r²SCAN-D4//ωB97X-D3(BJ) predicts that the gas-phase dissociative electron attachment e⁻ + GaH2(NEt2) → GaH2 + NEt2⁻ (remark: not checked against measurements) has a thermodynamic threshold energy at 0 K of 2.56 eV.
HSE06 gives substitutional copper (Cu_Ga) with additional hydrogen near the a-Al₂O₃/a-InGaZnO₄ heterointerface (1.9 Å into the amorphous InGaZnO4 from interface 1) (remark: one site in one model; not checked against measurements) an E_reaction (passivation, H₂ reservoir) at E_F = E_midgap of amorphous InGaZnO₄, negative for exothermic of -2.35 eV.
rev-vdW-DF2 predicts that CCCCHO adsorbed on Mo(110) has a closest C(ads)–Mo(surf) contact of 2.02 Å, a closest O(ads)–Mo(surf) contact of 2.11 Å, a maximum C-C bond length within the adsorbate of 1.41 Å, a r(C–H) within the adsorbate of 1.09 Å and a r(C–O) within the adsorbate of 1.38 Å.
r²SCAN+rVV10 gives the band of the O-H stretch of hydrogen-bonded OH bonded to Si (one mode per cell) at the reacting site after the step O-MoCl4* + H2O → O-MoCl3(OH)* + HCl (earlier: MoCl5 binds at O-H and loses Cl as HCl) on α-cristobalite SiO₂(101) slab bearing 4.9 single silanols (≡Si-OH) per square nanometer of surface (1.6 nm² cell) (remark: such values missed their lab check in r2SCAN+rVV10; the product may have lower forms; rough for a hydrogen-bonded group) a ν_anh (Morse estimate) of 3440 1/cm.
PBEsol ΔSCF on r²SCAN+rVV10 geometries gives a Hf atom (in C6H18HfN3; bonded to 3 N, and to 3 O of the surface) of the adsorbed product of the step Hf(NMe2)4 → Hf(NMe2)3* + NMe2* on bare monoclinic HfO2(-111) (coverage 0.76 per nm²) (remark: its lab check passed, but had no case like this; the product may have lower forms; less sure for a transition metal in a compound) a Hf 4f7/2 binding energy shift relative to the substrate peak of -0.41 eV.
r2SCAN predicts that low-density amorphous InGaZnO₄ (mass density 5.24 g/cm³) containing an H_i defect (charge +1, as a hydroxyl whose O is bonded to Ga at 1.96 Å, Zn at 2.04 Å, In at 2.52 Å, with the next O 2.06 Å from H) (remark: a learned potential made the glass; this method's wavenumbers just missed their lab check) has a harmonic O-H stretching frequency of 3404 1/cm, a bond length d(O-H) of 0.984 Å and a Bader charge of the hydrogen atom of 0.62 e.
BEEF-vdW on rescaled rev-vdW-DF2 geometries predicts that the NiAl(110) slab with one H atom substituted at the Al site 2.1 Å below its Al/Ni-terminated surface (H sits at the side of the vacancy, whose formation is included) (remark: the same calculation in rev-vdW-DF2 missed its lab check on pure metals) has a substitution energy (H taken from gaseous ½ H2, Al returned to solid Al) of 2.70 eV and a solute segregation energy (zero at the corresponding site 4.2 Å deep, negative where this site is more stable) of -0.05 eV.
RPBE//rev-vdW-DF2 gives the reaction Ru(acac)2(CO)2* → Ru(acac)2(CO)* + CO* on Ru(0001) precovered with 1.3 acac per nm² (1.59 nm² cell, acac: acetylacetonate) (remark: the reactant is unbound in this method, so this means little) an E_TS − E_IS, with the adsorbed reactant as initial state of 0.30 eV.